With transition-state theory on HSE06-D3(BJ)//r2SCAN+rVV10, we obtain for the etch step (*Si)SiHCl2 → *SiH + SiCl2(g) (SiCl2 leaving) on (111)-oriented silicon in which every top surface atom carries one H atom (cell area 1.15 nm²) (remark: r2SCAN+rVV10 missed its lab check on barriers) a log (base 10) of the elementary rate constant for barrier crossing, in 1/s, at a temperature of 25 °C of -20.2, a log (base 10) of the elementary rate constant for barrier crossing, in 1/s, at a temperature of 250 °C of -6.0 and a log (base 10) of the elementary rate constant for barrier crossing, in 1/s, at a temperature of 600 °C of 1.7.

Calculations on an In atom (bonded to 6 O at 2.12 to 2.35 Å) in amorphous In-Ga-Zn-O (In:Ga:Zn = 2:1:2) (sample 2, generated by quenching, no defect introduced) with HSE06 on r2SCAN geometries (remark: such values missed their lab check, which had only other elements; a learned potential made the glass) yield a C_Q(¹¹⁵In) of 175 MHz.

Calculations on a Ga atom (bonded to 4 O at 1.81 to 1.88 Å) (the higher in coupling of 2 such) in a-InGaZnO$_{4}$ (low density, 4.75 g/cc) (sample 1, generated by quenching, no defect introduced) with LAK on r2SCAN geometries (remark: such values missed their lab check; a learned potential made the glass) yield a ⁷¹Ga quadrupolar coupling constant C_Q of 17.4 MHz.

With HSE06 ΔSCF on r2SCAN+rVV10 geometries, we obtain for a surface O atom (bonded to H, O and Hf; donating an H bond to F; 0.1 Å below the adsorbate-free surface's top heavy atom) beside reacted F2 (split into 2 × F (on Hf)) on hydroxylated (-111) face of monoclinic-phase HfO$_{2}$ bearing 2.3 terminal and 2.3 bridging OH groups per square nanometer (adsorption density 0.76 nm⁻²) (remark: its lab check passed, but had no case like this; other products may be lower; less sure, as electrons probably drifted into a level that the hole pulls down) an O 1s core-level binding energy (CLBE, from the surface's pre-adsorption vacuum level, aligned to one measured peak) of 539.08 eV and an O 1s binding energy shift relative to the substrate peak of 3.89 eV.

With HISS, we obtain for O vacancy in the vicinity of the a-InGaZnO$_{4}$/a-Al$_{2}$O$_{3}$ interface (distance to interface 2 = 4.2 Å, in a-Al$_{2}$O$_{3}$, Al coordination number 3) (remark: one site in one model; not converged with the cell's size; a lower structure may be missing; the same calculation in HSE06 missed its lab check) an effective correlation energy U_eff at charge state +1 of -1.49 eV.

With r2SCAN, we obtain for monoclinic HfO$_{2}$, space group P21/c, doped with yttrium (6.25% of cation sites) and containing 1.56% compensating oxygen vacancies (in-plane lattice fixed to the polar phase's (001) plane at -1% biaxial strain, most stable orientation of this phase, one Hf$_{30}$Y$_{2}$O$_{63}$ special quasirandom structure) (remark: not checked against measurements) a one third of the trace of the static dielectric tensor at fixed strain of 17.1, a static permittivity normal to the film at fixed strain, with its long axis along the film's normal and its twofold axis in the film's plane of 14.8, an orientationally averaged ε$_{∞}$ of 4.51, a smallest principal component of the clamped static dielectric tensor of 14.4, a second-largest principal static permittivity at constant strain of 18.2 and a largest principal static relative permittivity ε^S of 18.6.

Calculations on an N atom (in C6H20HfN3O3Sn; bonded to 2 C and Sn; one of 2 alike) of the adsorbed product of the step Hf-O-H* + Sn(NMe2)4 → Hf-O-Sn(NMe2)3* + HNMe2 (earlier: HfCl4 binds at O-H and loses Cl as HCl, then H2O replaces the grafted group's Cl with OH, releasing HCl (three times)) on α-cristobalite SiO2(101) with 4.9 single silanols per nm² (coverage 0.61 per nm²) with r2SCAN ΔSCF on r2SCAN+rVV10 geometries (remark: its lab check passed, but had no case like this; the product may have lower forms) yield a N 1s core-level binding energy (CLBE, from the surface's pre-adsorption vacuum level, aligned to one measured peak) of 404.10 eV.

Calculations on the gas-phase dissociative ionization e⁻ + La(tBu)Cl2 → LaCl2 + tBu⁺ + 2 e⁻ with r2SCAN-D4//ωB97X-D3(BJ) (remark: not checked against measurements) yield a reaction threshold energy from thermochemistry at 0 K of 9.04 eV.

With harmonic transition-state theory on RPBE//rev-vdW-DF2, we obtain for H loss from SiH$_{2}$N(C(CH$_{3}$)(NCH$_{3}$))(CH$_{3}$)* to give SiHN(C(CH$_{3}$)(NCH$_{3}$))(CH$_{3}$)* + H* on the Ru(10-15) facet a log10 of the forward rate coefficient in s⁻¹ at 200 °C of 13.0, a log10 of the forward rate coefficient in s⁻¹ at 300 °C of 13.1, a log10 of the forward rate coefficient in s⁻¹ at 400 °C of 13.1 and a log10 of the reverse rate coefficient in s⁻¹ per surface site at 300 °C, for unit coverages of the reacting species of 7.9.

With DD-PBE0, we obtain for interstitial O in amorphous In-Ga oxide (In:Ga = 3:1) (at a site where it rests at charge 0 as a peroxide ion, with O bonded to In at 2.09 Å, In at 2.23 Å, and O bonded to In at 2.20 Å, In at 2.22 Å) (remark: a learned potential made the glass; not checked against measurements, and a related check on crystals missed; a single hole may be bound too weakly; one site in one model) a (-1/0) defect level below the bottom of the conduction band of 0.41 eV, a (-2/-1) defect level below the bottom of the conduction band of 1.22 eV, a (-1/0) defect level above the top of the valence band of 2.53 eV and a (-2/-1) defect level above the top of the valence band of 1.73 eV.

With r2SCAN, we obtain for an O atom (bonded to 2 In and 2 Zn; 3.79 Å from the defect) at interstitial H (charge +1; as a hydroxyl; nearest metals Zn at 2.2 Å, Zn at 2.3 Å, In at 2.7 Å, In at 2.8 Å and Zn at 2.9 Å) in amorphous In-Zn oxide (In:Zn = 1:3) (remark: such values missed their lab check; a learned potential made the glass) a C_Q (e²qQ/h) of ¹⁷O of 3.30 MHz and a η$_{Q}$ of 0.54.

With r2SCAN+rVV10, we obtain for the band of the antisymmetric Al-N stretch of NH bonded to three Al (mixed with the skeletal bend at NH bonded to three Al; one mode per cell) at the reacting site after the step N-H* + Hf(NEtMe)4 → N-Hf(NEtMe)3* + HNEtMe on AlN(10-10) passivated with one NH$_{2}$ group on every outermost Al and one H atom on every outermost N (0.9 nm² surface cell) (remark: noisy force constants; the product may have lower forms) an ω$_{harm}$ of 684 cm^-1.

With RPBE on r2SCAN+rVV10 geometries, we obtain for a ferroelectric o-phase (Pca21) Hf$_{0.5}$Zr$_{0.5}$O$_{2}$ (111) layer between two grounded Ru (0001) contacts (6 cation planes thick, ordered alloy, hcp Ru strained to fit the film, abrupt single-domain model, polarization counted from cubic fluorite, with Nb in place of all the outermost cations and 1/2 O added for each outermost cation at its top interface, polarized away from the top interface) (remark: not checked against measurements) a top-interface CBO shift from the stoichiometric-interface value of -0.34 eV.

Calculations on an H atom (neighbours Zn at 1.74 Å (which has 5 O); nearest O at 2.42 and 2.48 Å) with the most spin in its sphere at interstitial H (charge 0; as H on metal; nearest metals Zn at 1.7 Å, In at 2.7 Å, In at 2.9 Å, Zn at 2.9 Å and In at 3.5 Å) in amorphous In-Ga-Zn-O (In:Ga:Zn = 5:1:3) with LAK on r2SCAN geometries (remark: a learned potential made the glass; the structure isn't a minimum in HSE06; this form is never the stable one in HSE06) yield a ¹H isotropic hyperfine coupling constant of 991 MHz, a smallest-magnitude principal value of the ¹H hyperfine tensor of 989 MHz, an A$_{mid}$(¹H) (hyperfine principal value of intermediate magnitude) of 991 MHz and a ¹H A-tensor principal value (largest by absolute value) of 992 MHz.

With r2SCAN+rVV10//rev-vdW-DF2, we obtain for atomic H adsorbed on Mo(110) precovered with 4.6 CN per nm² (1.75 nm² cell) (remark: the same calculation in rev-vdW-DF2 missed its lab check on clean surfaces; the clean surface's cell may differ in width) a ΔE$_{ads}$ relative to the clean surface (positive = weaker adsorption) of 0.19 eV.

Calculations on an O vacancy filled by one H in amorphous In-Ga-Zn oxide, In:Ga:Zn atomic ratio 2:1:1 (site average) with r2SCAN (remark: a learned potential made the glass; not checked against measurements; leaves out levels buried in the valence band, so may be too shallow; some of its traps are shallow in r2SCAN, and may ionise in a larger cell) yield a filled KS defect level referenced to the conduction-band minimum, charge -1 of -0.16 eV.

Calculations on the growth-type intrinsic stacking fault (I1) on (0001) in InAs (space group P6$_{3}$mc) with HSE06 on r2SCAN geometries yield a fault-induced potential step ΔV (electron potential energy), crossing towards the cation face of -0.014 eV.

With rev-vdW-DF2, we obtain for PF$_{2}$ surface species on a CoSi$_{2}$(111) slab with silicon termination a net atoms-in-molecules (AIM) charge of the adsorbate of -0.46 e, a ΔΦ$_{ads}$ at an area of 1.12 nm² per adsorbate of -0.01 eV and a highest unscaled harmonic adsorbate frequency ω$_{max}$ of 807 cm^-1.

Calculations on an O atom (bonded to 3 In and 1 Ga; 3.38 Å from the defect) at an O vacancy holding one H (charge -1; as H on metal; the missing O was bonded to 2 In, 1 Ga and 1 Zn; nearest metals Zn at 1.9 Å, Ga at 2.0 Å, In at 2.1 Å, In at 2.4 Å and Ga at 3.4 Å) in amorphous In-Ga-Zn-O (In:Ga:Zn = 3:1:2) with r2SCAN (remark: not checked against measurements; a learned potential made the glass; it may ionize in a larger cell; metals trap two of the electrons, and in HSE06 such forms are almost never as stable as charge +1; without the cell's charged background, about 0.2 eV higher per unit of positive charge; with the core hole its sign may differ) yield an initial-state O 1s core-level shift (CLS) from the mean O binding energy in the defect-free film of 0.27 eV and an initial-state O 1s core-level shift (CLS) from the same atom's binding energy in the pristine structure of 0.08 eV.

Calculations on Mo(C6H6)2 adsorbed on a full inhibitor layer of acetic acid (bound by AcOH + NH2* → C2H3O2* + NH3; 4.3 per nm²) on amorphous Si3N4 with 4.3 NH2 and 4.3 NH per nm² (1.16 nm² cell, gas at 10 Pa) with transition-state theory on optB88-vdW//r2SCAN+rVV10 (remark: not checked against measurements; a structure isn't fully relaxed; one patch of a glass that a learned potential made; the slab has a lower form; with estimated vibrations) yield a common logarithm of the fraction of sites occupied by the intact molecule at equilibrium at 250 °C, disregarding reactions of -4.4.

Calculations on an O atom (bonded to 2 In and 2 Zn; 2.50 Å from the defect) at an O vacancy (charge 0; the missing O was bonded to 2 In and 2 Zn; nearest metals Zn at 1.7 Å, In at 2.0 Å, In at 2.1 Å, Zn at 2.4 Å and In at 3.2 Å) in amorphous In-Ga-Zn-O (In:Ga:Zn = 1:1:2) with r2SCAN (remark: such values missed their lab check; a learned potential made the glass) yield a C_Q (e²qQ/h) of ¹⁷O of 1.84 MHz and a η$_{Q}$ of 0.88.

With PBE0-D3(BJ)//ωB97X-D3(BJ), we obtain for gaseous RhHCl2 (name: dichlorohydridorhodium) (remark: not checked against measurements) an anion vertical electron detachment energy (VEDE) of 3.52 eV.

With DD-r2SCAN, we obtain for N on Ge's site in diamond-cubic Ge (space group Fd-3m) (in its lowest form at each charge) a (0/+1) defect level above the top of the valence band of 0.13 eV, a ∂(ε(+1/0) − E$_{VBM}$)/∂P of 11 meV/GPa and a pressure coefficient of the (+1/0) transition level relative to the conduction band, as depth below the CBM of 37 meV/GPa.

With r2SCAN+rVV10//rev-vdW-DF2, we obtain for *N$_{2}$H$_{4}$ → *NH$_{2}$NH + *H on Ir(111) predosed with fluorine to 7.8 atoms nm⁻² (supercell area of 1.03 nm²) (remark: the same calculation in rev-vdW-DF2 missed its lab check on clean surfaces' barriers; the barrier may be too high, as the path starts above the reactants' lowest state) an intrinsic activation energy of the surface step, from the adsorbed reactant of 1.83 eV, a reverse reaction barrier with respect to separately adsorbed products of 1.21 eV and a ΔE$_{TS}$ relative to the clean surface (gas-phase reference for both) of -1.12 eV.

Calculations on the Ti-C pair (Ti on Cu's site and interstitial C) in Cu (space group Fm-3m) (108-site supercell) with RPBE on rescaled r2SCAN geometries (remark: not checked against measurements) yield a binding energy (most stable structure identified, positive for attraction and negative for repulsion) of 0.866 eV.

With rev-vdW-DF2, we obtain for the bond-breaking step that turns adsorbed CH$_{3}$C(CH)O into adsorbed CH$_{3}$CCH plus oxygen adatom on N/Ti-terminated TiN(100) (remark: not checked against measurements) a ΔE$_{rxn}$ (species adsorbed separately) of 1.05 eV.

With HSE06 on r2SCAN geometries, we obtain for the metal with the most spin at an O vacancy (charge +1) in amorphous In-Ga-Zn-O (In:Ga:Zn = 10:1:1) (remark: not checked against measurements; a learned potential made the glass; this method's Ga and In couplings were 30 to 70% too small in two measured radicals; the isotropic part lacks core polarization; such forms are almost never the stable ones; some sites may ionize in a larger cell; some sites ionize in HSE06) an isotropic ¹¹⁵In hyperfine coupling (mean over 6 sites where that is In) of 2980 MHz, a Fermi-contact term of the ¹¹⁵In hyperfine interaction (lowest value among 6 sites where that atom is In) of 1599 MHz, a maximum ¹¹⁵In a$_{iso}$ across the 6 sites where that metal is indium of 4819 MHz, a scatter (1σ) of the isotropic ¹¹⁵In hyperfine coupling (over 6 sites where that is In) of 1136 MHz, an isotropic ¹¹⁵In hyperfine coupling (mean over the 3 sites where it's bonded to 3 O) of 3821 MHz and an isotropic ¹¹⁵In hyperfine coupling (mean over the 3 sites where it's bonded to 4 O) of 2139 MHz.

With PBE0-D3(BJ) on r2SCAN+rVV10 geometries, we obtain for the reaction Si-H + H2 → Si-H + H2 of one molecule with one Si-H bond in hydrogenated amorphous silicon nitride (a-SiN:H, 20 at.% H, Si$_{44}$N$_{62}$H$_{26}$ supercell) (single representative site, d(Si–H) = 1.48 Å, attacked Si coordination: 1 H + 3 N, leaving H coordination: 1 Si) (remark: the glass is a bond-switching model) a calculated electronic gap of the cell at k = 0 before the gas molecule enters of 6.19 eV, a calculated E$_{g}$(Γ) of the cell in the reactant complex of 6.20 eV, a calculated Γ-point band gap of the cell at the transition state of 5.87 eV and a calculated Γ-point band gap of the product supercell of 6.19 eV.

With PBEsol (partly with r2SCAN force constants) + T-matrix and Boltzmann transport, we obtain for a $\mathrm{Ti_{Zn}}$ center in wurtzite ZnO (defects of charge +2 at 1 × 10²⁰ cm⁻³, no scattering by free electrons or holes) (remark: the same calculation in r2SCAN missed its lab check on dopants that give free carriers; the defect's scattering is probably a little low; the longest shear waves are probably too slow) an average inverse relaxation time for phonon-defect scattering at 0.5 THz of 0.030 ns⁻¹ and an average inverse relaxation time for phonon-defect scattering at 1 THz of 0.32 ns⁻¹.

With scalar-relativistic Hartree-Fock, we obtain for the isolated neutral Mo–Te diatomic system (collision: head-on, energy: CM frame, electronic state: lowest found) (remark: not checked against measurements) an apsis of the collision at 1 eV of 2.221 Å, an apsis of the collision at 3 eV of 2.076 Å, an apsis of the collision at 10 eV of 1.835 Å, an apsis of the collision at 30 eV of 1.567 Å, an apsis of the collision at 100 eV of 1.253 Å and an apsis of the collision at 300 eV of 0.969 Å.

Calculations on an O atom (bonded to 2 In and 2 Zn; 3.74 Å from the defect) at interstitial H (charge +1; as a hydroxyl; nearest metals Ga at 2.5 Å, Zn at 2.5 Å, Zn at 2.6 Å, Zn at 2.7 Å and In at 2.8 Å) in amorphous In-Ga-Zn oxide (In:Ga:Zn = 1:1:4) with r2SCAN (remark: not checked against measurements; a learned potential made the glass; without the cell's charged background, about 0.2 eV higher per unit of positive charge; with the core hole its sign may differ) yield an initial-state O 1s core-level shift (CLS) from the mean O binding energy in the defect-free film of 0.44 eV and an initial-state O 1s core-level shift (CLS) from the same atom's binding energy in the pristine structure of 0.35 eV.

With ωB97M-V//ωB97X-D3(BJ), we obtain for gaseous SnMe3(OSiMe3) (name: trimethyl(trimethylsiloxo)tin) (remark: not checked against measurements; the ion is at best metastable) an AEA of -0.21 eV and an anion vertical electron detachment energy (VEDE) of 1.61 eV.